First-principles data

compound, symmetry, system, functional, remark, result
a-SiO2 after densification, -, "reaction Si-O + HCl → Si-Cl + H-O of one molecule with one Si-O bond, at one Si–O–Si linkage of 123°, 1.65 Å breaking bond selected for a low-energy final state, target Si bonded to 4 O, leaving O to 2 Si", PBE0-D3(BJ) on r²SCAN+rVV10 geometries, not checked against measurements; the glass is a bond-switching model, energy of the pre-reaction complex relative to the gas-phase molecule and the bare glass 0.56 eV
Aurivillius-phase strontium bismuth tantalate, "Cmc21, No. 36", Au at the Bi position, r²SCAN with HSE06 band edges, such peaks were too low in GaN, peak photon energy emitted if hole capture by the -2 charge state is radiative 0.97 eV
"Pca2₁ Hf0.5Zr0.5O2 with 6.25% Ba on cation sites, compensated by vacancies on 3.12% of O sites", -, "-2% biaxial strain relative to the polar phase's (111) plane, lowest-energy orientation for this phase, one Hf15Zr15Ba2O62 SQS cell", r²SCAN+rVV10, -, mean q_B(Ba) 1.53 e; mean q_B(Hf) 2.71 e; mean q_B(Zr) 2.67 e; mean q_B(O) -1.35 e
H2* splitting into 2 H* on Rh(111) precovered with 2.5 Me-amd per nm², -, "1.57 nm² cell, Me-amd: N,N'-dimethylacetamidinate", r²SCAN+rVV10//rev-vdW-DF2, the same calculation in rev-vdW-DF2 missed its lab check on clean surfaces' barriers; the slab's lower magnetic state isn't used, "reverse E_a relative to isolated adsorbed products 0.72 eV; apparent activation barrier, referenced to the gas-phase reactant -0.52 eV"
Sr4Ti3O10 in the Ruddlesden-Popper structure with lanthanum on strontium sites and scandium on titanium sites (2 La and 2 Sc in 2 formula units), -, "space group P1, fully optimized lattice, most stable atomic arrangement found", r²SCAN+rVV10, not checked against measurements; the Ruddlesden-Popper cell can't hold tilts that may lower it, mean strontium–ligand distance 2.678 Å; shortest Sr bond length 2.424 Å; effective coordination number (ECN) of strontium 8.7; largest Sr displacement magnitude u_max from ideal positions 0.12 Å; mean lanthanum–ligand distance 2.609 Å; shortest La bond length 2.415 Å
V_O+NH near the interface of amorphous Al2O3 on amorphous InGaZnO4, -, "in the amorphous Al2O3, 0.4 Å away from interface 2", HISS, one site in one model; includes a wider rearrangement of the stack; a lower state of another sort isn't counted; an unsure charge correction; a lower structure may be missing; the passivant doesn't stay bonded at the defect; not checked against measurements, energy cost of removing the bound NH as a free radical when ε_F lies at the valence band maximum (VBM) of amorphous InGaZnO4 11.07 eV; energy required to remove the bound NH as a free radical with the electron chemical potential at mid-gap of amorphous InGaZnO4 4.38 eV
vitreous SrTiO3, -, "reaction Ti-O + H2 → Ti-H + H-O of one molecule with one Ti-O bond, at one 1.8 Å bond picked as typical, with the attacked Ti bonded to 4 O, and the leaving O to 1 Ti and 4 Sr at angles of 83°, 86°, 106° and 120° to the bond", PBE0-D3(BJ) on r²SCAN+rVV10 geometries, a learned potential made the glass; reducing the cations instead may be far more favourable; the attacked bond doesn't fully break, computed electronic gap of the cell at k = 0 in the transition state (TS) 5.17 eV; computed cell bandgap at the Γ point after the reaction 5.11 eV
"initially bare Nb(110), after adsorbing 13.0 Br per nm²", -, "removal of one surface atom as NbBr5(g), 0.92 nm² cell", r²SCAN+rVV10, "not checked against measurements; a rebuilt layer, which a real surface needn't reach; an upper bound", "removal energy at the easiest site found, with any ligands taken from the surface 1.18 eV"
m-hafnium oxide, -, "Si-W pair (Si_Hf–W_Hf), net magnetization 1 μB (q = +1), 2 μB (q = 0), metastable geometry for q = +1", HISS, such values missed their lab check, "E_rel (q = +1, from the q = 0 geometry) 0.98 eV; Huang–Rhys factor in charge state +1, starting from the geometry of charge state 0 18; effective mode energy in charge state +1, one-dimensional +1/0 configuration coordinate 48 meV; E_rel (q = 0, from the q = +1 geometry) 1.01 eV; Huang–Rhys factor in charge state 0, starting from the geometry of charge state +1 19; effective mode energy in charge state 0, one-dimensional +1/0 configuration coordinate 47 meV"
1T-HfS2, P-3m1, interstitial Co, r²SCAN+rVV10 with HSE06 band edges, a lower state may be missing; such peaks were too low in GaN, peak emission energy E_em for electron capture at charge +2 (if radiative) 0.96 eV
amorphous In-Zn-O with In:Zn = 1:2, -, "O atom (bonded to 3 In and 1 Zn at 1.98 to 2.26 Å), non-defective cell, melt-quench realization 3", LAK on r²SCAN geometries, such values missed their lab check; a learned potential made the glass, ¹⁷O quadrupole coupling C_Q (eQV_zz/h) -2.27 MHz
amorphous Ga-Zn-O with Ga:Zn = 1:5, -, "O atom (bonded to 1 Ga and 3 Zn; 3.83 Å from the defect) at interstitial H (charge -1; as a hydroxyl; nearest metals Ga at 2.4 Å, Zn at 2.4 Å, Zn at 2.8 Å, Zn at 3.0 Å and Zn at 3.1 Å)", HSE06 on r²SCAN geometries, "such values missed their lab check; a learned potential made the glass; metals trap two of the electrons, and in HSE06 such forms are almost never as stable as charge +1; includes a lasting rearrangement of the glass; the sign means little, as η is near 1", ¹⁷O quadrupole coupling C_Q (eQV_zz/h) 3.58 MHz
XeF2 adsorbed on bare MgO(100), -, "coverage 0.71 per nm², intact", r²SCAN+rVV10, "at best metastable, as a reacted form is lower in r2SCAN+rVV10", shortest F_ads–Mg_surf bond distance 2.13 Å; largest change in xenon-fluorine bond length on adsorption 0.048 Å
wet-etch step in which HF in water breaks the Si-O bond of the SiO2 cluster model SiF3-OSi(OH)3, -, "1 explicit waters beyond the reactants, c(etchant) = 1 mol/L, associative", ωB97M-V/SMD//B3LYP-D4, "this method missed its lab check; rough, as its top isn't a saddle", "overall free-energy barrier ΔG‡ (25 °C, largest climb from the reactants or any earlier minimum) 36.9 kJ mol⁻¹; decadic logarithm of the Eyring–Polanyi rate per bond in s⁻¹ at 25 °C with etchant at 1 mol dm⁻³ 6.3; log10 k_Eyring (second order, per bond, k in L mol⁻¹ s⁻¹, dilute limit, 25 °C) 6.3"
amorphous In-Ga-O with In:Ga = 2:1, -, "O atom (bonded to 4 In at 2.13 to 2.23 Å), non-defective cell, melt-quench realization 8", r²SCAN with semicore states, such values missed their lab check; a learned potential made the glass, ¹⁷O quadrupole coupling C_Q (eQV_zz/h) -1.55 MHz
short-circuited Pt(111)/wurtzite Al0.67Sc0.33N(0001)/Pt(111) capacitor, -, "8 cation planes thick, ordered alloy with zigzag chains of the rarer cation, fcc Pt strained to fit the film, abrupt single-domain model, with Al in place of the metal of the electrode's first plane at its top interface, at the top electrode", LDA on r²SCAN+rVV10 geometries, the same calculation in r2SCAN+rVV10 missed its lab check; an electrode reconstructed; includes any change in the interface's bonding, ferroelectric modulation of the electron barrier height (polarisation away from minus towards the electrode) 0.72 eV
pristine (111) facet of Ir, -, "ordered monolayer of the thiol C12H10S (R-SH → RS* + ½ H2, R = biphenyl-4-yl), areal density 4.49 nm⁻², 2-molecule supercell", optB88-vdW on rev-vdW-DF2 geometries, not checked against measurements; noisy by about 0.05 eV, surface work function prior to functionalisation 5.77 eV
silver, "Fm-3m, No. 225", "Ar_Ag at the 1/2⟨110⟩ edge dislocation, b = 1/2⟨110⟩, line direction ⟨112⟩, slip plane (111), defect spacing of 9.9 Å along the line", RPBE on PBEsol geometries, the same calculation in r2SCAN missed its lab check, "segregation energy to the dislocation, sign chosen so that positive means attraction 0.49 eV"
6-layer WS2 with the layer registry AbA/BcB/AbA/CaC/AbA/BcB, -, "stacking sequence read from the bottom up, capital letters denote anions", DFT (LDA), not checked against measurements, "vertical distance between the adjacent surface atomic planes of layers 1 and 2, counted from the bottom 2.934 Å; vertical distance between the adjacent surface atomic planes of layers 2 and 3, counted from the bottom 2.940 Å; vertical distance between the adjacent surface atomic planes of layers 3 and 4, counted from the bottom 2.944 Å; vertical distance between the adjacent surface atomic planes of layers 4 and 5, counted from the bottom 2.942 Å; vertical distance between the adjacent surface atomic planes of layers 5 and 6, counted from the bottom 2.934 Å"
"Si3H8* dissociation to SiH3SiH2SiH2* + H* over Br-precovered (8.8 nm⁻²), Si-terminated C54-TiSi2(111)", -, surface cell area 1.36 nm², harmonic transition-state theory on optB88-vdW//rev-vdW-DF2, "the same calculation in rev-vdW-DF2 missed its lab check on clean surfaces' barriers; the layer has a lower arrangement that the search missed; the surface itself rearranges; counts from the reactant's rearranged layer; the top may be too high, as its layer is in a higher form than the reactant's; the search may have missed a lower arrangement of the layer; may include a further rebuilding of the surface; the layer is metastable", "log10 of the reactive uptake coefficient at 300 °C, excluding site blocking by the layer -20.8"
a-In–Ga–Zn–O with cation ratio In:Ga:Zn = 3:2:1, -, "O atom (bonded to 2 Ga and 1 Zn; 3.22 Å from the defect) at an O vacancy (charge 0; the missing O was bonded to 2 In, 1 Ga and 1 Zn; nearest metals In at 1.7 Å, Ga at 1.8 Å, Zn at 2.2 Å, In at 2.4 Å and In at 3.4 Å)", DFT (r2SCAN), not checked against measurements; a learned potential made the glass; with the core hole its sign may differ, "ΔE_B(O 1s, initial state) with respect to the pristine-film O average 0.67 eV; initial-state O 1s core-level binding energy shift relative to the same atom in the defect-free structure 0.38 eV"
reaction Zr(CH3C(CH2)CH3)CpCl2* → ZrCpCl2* + CH3C(CH2)CH3* on Al-terminated D023-ZrAl3(110), -, -, harmonic transition-state theory on RPBE//rev-vdW-DF2, a bond is so stretched that an adsorbate may be little more than its pieces, log10(k_f/s⁻¹) at 200 °C 11.5; log10(k_f/s⁻¹) at 300 °C 11.7; log10(k_f/s⁻¹) at 400 °C 11.9
amorphous-phase Ga2O3, -, "O atom (bonded to 3 Ga; 3.10 Å from the defect) at an O vacancy (charge +2; the missing O was bonded to 3 Ga; nearest metals Ga at 2.2 Å, Ga at 2.5 Å, Ga at 2.5 Å, Ga at 3.0 Å and Ga at 3.6 Å)", DFT (r2SCAN), such values missed their lab check; a learned potential made the glass, ¹⁷O quadrupole coupling C_Q (eQV_zz/h) 4.58 MHz; quadrupolar asymmetry 0.26
"V_O filled by one H in amorphous In-W-O, In:W = 14:1", -, average over sites, DD-PBE0, "a learned potential made the glass; not checked against measurements; leaves out levels buried in the valence band, so may be too shallow; some of its traps are shallow in r2SCAN, and may ionise in a larger cell", "occupied KS defect level relative to the CBM, charge state -1 -1.15 eV"
ZnInGaO4, R3m, "Ba on In's site, ordered model, charge -1, no free-carrier scattering, 1e20 defects/cm³, averaged over directions", r²SCAN + T-matrix and Boltzmann transport, "this method missed its lab check on dopants that give free carriers; the defect's scattering is probably a little low; the real, disordered material conducts heat much less well", lattice thermal conductivity κ_L at 300 K for a boundary mean free path of 20 nm 5.11 W/(m·K); lattice thermal conductivity κ_L at 300 K for a boundary mean free path of 100 nm 8.61 W/(m·K); lattice thermal conductivity κ_L at 300 K for a boundary mean free path of 1000 nm 13.8 W/(m·K)
gaseous Mo(CF3)F5, -, name: pentafluoro(trifluoromethyl)molybdenum, binary-encounter-Bethe (BEB) theory on G0W0 levels//ωB97X-D3(BJ), not checked against measurements, Maxwellian electron-impact ionization rate coefficient at T_e = 2 eV 3.7e-17 m³/s; Maxwellian electron-impact ionization rate coefficient at T_e = 3 eV 6e-16 m³/s; Maxwellian electron-impact ionization rate coefficient at T_e = 5 eV 7e-15 m³/s; Maxwellian electron-impact ionization rate coefficient at T_e = 10 eV 5.8e-14 m³/s
amorphous Ga-Zn-O with Ga:Zn = 5:1, -, "Zn atom (bonded to 5 O at 1.92 to 2.27 Å), non-defective cell, melt-quench realization 7", LAK on r²SCAN geometries, "such values missed their lab check; a learned potential made the glass; the sign means little, as η is near 1", ⁶⁷Zn C_Q 16.6 MHz
charge-compensated Ga-doped tetragonal ZrO2 (P42/nmc) with Ga on 6.25% of cation sites and vacancies on 1.56% of O sites, -, "-3% biaxial strain relative to the polar phase's (001) plane, lowest-energy orientation for this phase, one Zr30Ga2O63 SQS cell", DFT (LDA), the same calculation in r2SCAN+rVV10 missed its lab check, relative energy (polar Pca2_1 film = 0) -56.4 meV per formula unit
"SiH3Cl* → SiH3* + Cl* on O-precovered, Si-terminated tetragonal WSi2(112) (12.9 O/nm²)", -, surface cell area 1.24 nm², harmonic transition-state theory on RPBE//rev-vdW-DF2, the surface itself rearranges; may include a further rebuilding of the surface, "base-10 logarithm of the per-site reverse rate constant in s⁻¹ at 300 °C and unit coverages -5.1; log10 of the reactive uptake coefficient at 300 °C, excluding site blocking by the layer -22.5"
HZO, "Pc, No. 7", "Ta-vacancy pair (Ta_Hf–Va_O), polar orthorhombic phase, Hf and Zr in alternate (001) planes, charge +3, on the O site with 2 Hf at 2.13 to 2.25 Å and 2 Zr at 2.13 to 2.26 Å, atom: Ta with 6 O at 1.90 to 2.18 Å, part of the defect", DFT (r2SCAN), -, ground-state Bader charge of Ta 2.92 e
amorphous-phase In2O3, -, "O atom (bonded to 4 In; 3.68 Å from the defect) at an O vacancy (charge +2; the missing O was bonded to 3 In; nearest metals In at 2.1 Å, In at 2.2 Å, In at 2.4 Å, In at 2.8 Å and In at 3.3 Å)", LAK on r²SCAN geometries, such values missed their lab check; a learned potential made the glass, ¹⁷O quadrupole coupling C_Q (eQV_zz/h) 1.22 MHz
"reconstructed a-Si3N4 surface with NH2 and NH groups, further modified with 0.9 HF per nm²", -, "recoil ejection of SiF from the surface, 17.08 eV of recoil energy imparted along the outward normal to the entire SiF moiety, attached via 3 Si–N bonds with its Si lying 2.60 Å beneath the topmost atom, 1.16 nm² simulation cell, 0 K, single run", r²SCAN molecular dynamics, a learned potential made the glass, "angle of its flight from the normal (as the fragment of 1 Si, 1 F, 2 N and 2 H comes clear) 38 degrees; kinetic energy of its lateral motion (as the fragment of 1 Si, 1 F, 2 N and 2 H comes clear) 0.92 eV; kinetic energy of its rotation and vibration (as the fragment of 1 Si, 1 F, 2 N and 2 H comes clear) 1.34 eV; kinetic energy of the slab (as the fragment of 1 Si, 1 F, 2 N and 2 H comes clear) 1.42 eV; largest displacement in the slab (as the fragment of 1 Si, 1 F, 2 N and 2 H comes clear) 1.26 Å"